* TiAsO4F [C2/c], n-type carriers: HSE06 + spin-orbit coupling peak relaxation-time-normalized power factor at 300 K 14 ×10¹⁰ W/(m K² s), peak relaxation-time-normalized power factor at 600 K 20 ×10¹⁰ W/(m K² s), peak relaxation-time-normalized power factor at 900 K 20 ×10¹⁰ W/(m K² s)